At the r2SCAN+rVV10 level, K3Ac3PaS8 (R-3m) shows a mean Bader charge (K) of 0.82 e, a mean Bader charge (Ac) of 2.07 e, a mean Bader charge (Pa) of 2.24 e and a mean Bader charge (S) of -1.36 e.

According to r2SCAN, SrAgPdF6 (P-31c) has a mean Bader charge (Ag) of 0.97 e, a mean Bader charge (Sr) of 1.75 e, a mean Bader charge (Pd) of 1.48 e and a mean Bader charge (F) of -0.70 e.

According to r2SCAN+rVV10, Y6PdSb2 (P-62m) has a mean Bader charge (Y) of 1.26 e, a mean Bader charge (Pd) of -3.11 e and a mean Bader charge (Sb) of -2.24 e.

At the r2SCAN level, Sn3PtSc3 (C2/m, #12) shows a mean Bader charge (Sc) of 1.51 e, a mean Bader charge (Pt) of -1.84 e and a mean Bader charge (Sn) of -0.89 e.

According to r2SCAN, PdNb3C (Cmcm, #63) has a mean Bader charge (Nb) of 1.16 e, a mean Bader charge (Pd) of -1.50 e and a mean Bader charge (C) of -1.97 e.

According to r2SCAN, ZrNb2Ru3 (P4/mmm) has a mean Bader charge (Zr) of 1.51 e, a mean Bader charge (Nb) of 1.15 e and a mean Bader charge (Ru) of -1.27 e.

According to r2SCAN, Sc4CuGa3 (R-3m) has a mean Bader charge (Sc) of 1.43 e, a mean Bader charge (Cu) of -1.25 e and a mean Bader charge (Ga) of -1.49 e.

According to r2SCAN, InIrLa3 (Cmmm, #65) has a mean Bader charge (La) of 1.15 e, a mean Bader charge (Ir) of -1.89 e and a mean Bader charge (In) of -1.55 e.